| formula | space group | method | atomic volume [Å^3/atom] |
|---|---|---|---|
| Mg4Sc5 | I4/mmm, no. 139 | DFT (r2SCAN) | 23.9 |
| cubic Cs3Sb | - | r2SCAN+rVV10 | 46.9 |
| TaNbCo2Sn2 | Pm | DFT (r2SCAN) | 17.3 |
| Ca2PdF6 | Cmce | DFT (r2SCAN) | 13.5 |
| GaNi2YSr2O7 | Ima2, no. 46 | r2SCAN+U | 13.1 |
| C15H14ClN | Cc, no. 9 | r2SCAN+rVV10 | 9.8 |
| Sn2AuSb | R3m, no. 160 | r2SCAN+rVV10 | 25.9 |
| LaYAu2 | Amm2 | DFT (r2SCAN) | 25.8 |
| AlAu4Sc2La | R-3m, no. 166 | DFT (r2SCAN) | 21.2 |
| Zr2Ga2Al | C2/m | DFT (r2SCAN) | 18.3 |
| Ga7Pt4Ca3 | C2/m, no. 12 | DFT (r2SCAN) | 18.5 |
| C20H24CdCl2N8 | P-1, no. 2 | r2SCAN+rVV10 | 10.1 |